First-principles data

- CH3N adsorbed on Ru(10-11): optB88-vdW//rev-vdW-DF2 (remark: the same calculation in rev-vdW-DF2 missed its lab check) formation energy relative to CH₄(g), NH₃(g) and H₂(g) -0.31 eV
- amorphous mixed oxide of indium, gallium and zinc in the atomic proportions 4:2:3, O atom (bonded to 3 In; to 3 In and 1 Zn without the defect; 2.67 Å from the defect) at an O vacancy holding one H (charge -1; as H on metal; the missing O was bonded to 1 In, 1 Ga and 2 Zn; nearest metals Ga at 1.7 Å, Zn at 2.1 Å, In at 2.5 Å, Zn at 2.9 Å and Zn at 3.5 Å): r²SCAN (remark: not checked against measurements; a learned potential made the glass; it may ionize in a larger cell; metals trap two of the electrons, and in HSE06 such forms are almost never as stable as charge +1; without the cell's charged background, about 0.2 eV higher per unit of positive charge; with the core hole its sign may differ) initial-state O 1s core-level binding energy shift relative to the O average in the defect-free film -0.12 eV, initial-state O 1s core-level binding energy shift relative to the same atom in the defect-free structure -0.15 eV
- methylated amorphous SiO2 (a model of SiOCH), with 2.8 Si-CH3 and 1.4 OH per nm², reaction [C8H18O3P]* + Ru(tmm)(CO)3 → [C8H18O3P]Ru(tmm)(CO)2* + CO (Ru(tmm)(CO)3 = tricarbonyl(trimethylenemethane)ruthenium) at a full inhibitor layer of octylphosphonic acid (bound by OctPO3H2 + OH* → PC8H18O3* + H2O; 0.7 per nm²), 1.45 nm² cell: rev-vdW-DF2//r2SCAN+rVV10 (remark: not checked against measurements; one patch of a glass that a learned potential made; the slab may have a lower form) energy change of reaction from isolated reactants to adsorbed products 1.05 eV
- InGaZnO4 in P2/m, Hf on In's site next to a vacancy of Zn, Ga and Zn ordered in rows, charge 0, spin 1/2, on the In site with 6 O at a mean 2.19 Å, about C1 symmetry, nucleus: O with 2 Ga at 1.86 to 2.18 Å and 2 Zn at 2.01 to 2.02 Å, 2.53 Å from the atom with the most spin: HSE (remark: this charge is never the stable one) p-projected spin magnetization within the atom's PAW sphere 0.072 electrons
- amorphous Al2O3 with 7.2 OH per nm², reaction O-H* + Mo(NtBu)2(NMe2)2 → O-Mo(NtBu)2(NMe2)* + HNMe2 (Mo(NtBu)2(NMe2)2 = bis(tert-butylimido)bis(dimethylamido)molybdenum) at a full inhibitor layer of bis(dimethylamino)dimethylsilane (bound by SiMe2(NMe2)2 + H* → SiC4H12N* + C2H7N; 1.8 per nm²), less one molecule per cell,, 1.11 nm² cell, gas at 10 Pa: transition-state theory on ωB97M-V//r2SCAN+rVV10 (remark: not checked against measurements; crowded by its periodic images; from a constrained structure, not a true saddle; one patch of a glass that a learned potential made; the slab has a lower form; the top may be a constrained point on the way into the layer; with estimated vibrations) log10 of the net rate per site in s⁻¹ at 150 °C, ignoring competing reactions 3.2, log10 of the net rate per site in s⁻¹ at 250 °C, ignoring competing reactions 2.1, log10 of the net rate per site in s⁻¹ at 350 °C, ignoring competing reactions 1.2
- bare Mo(110) slab, tris(dimethylamino)(methyl)silane adsorbed, lateral cell area: 1.12 nm²: optB88-vdW//r2SCAN+rVV10 (remark: not checked against measurements) ΔE_ads for the molecularly adsorbed state (negative = stable) -1.46 eV
- wurtzite AlN doped with 20.8% Sc on the cation sites, zero stress, one Al₃₈Sc₁₀N₄₈ special quasirandom structure (SQS), single-domain: r2SCAN+rVV10 electronic (clamped-ion) part of the piezoelectric coefficient e33 -0.50 C m⁻², e33^int 2.56 C m⁻², unrelaxed-ion elastic constant C33 402 GPa
- lone Al atom on a substrate-free pristine 1H-MoSe₂ single layer: RPBE on r2SCAN+rVV10 geometries (remark: not checked against measurements) barrier to cross the sheet from its landing position 2.20 eV
- Ru(chd) adsorbed on Ru/Si-terminated CsCl-type RuSi(110), chd: 1,3-cyclohexadiene: rev-vdW-DF2 (remark: this method missed its lab check) formation energy (reference species: Ru(s), CH₄(g), H₂(g)) 5.84 eV
- Y interstitial in hydrogenated amorphous silicon carbonitride (a-SiCN:H, 39 at.% H), charge state +1, E_F at midgap, averaged over the lowest-energy site of each cell: HSE06 on r2SCAN geometries (remark: not checked against measurements; the glass is a bond-switching model) solution energy relative to a free Y atom -4.88 eV
- Al in Fm3̄m, Mg substitutional: r²SCAN relaxation volume in a 216-site supercell 5.6 Å3, shortest defect–Al distance 2.86 Å
- coherent rutile TiO₂/GeO₂ multilayer with periodic (100) stacking, 2 and 2 cation planes in turn, stress-free, space group Pmn21: HSE06 on r2SCAN+rVV10 geometries (remark: not checked against measurements) theoretical energy band gap 3.3 eV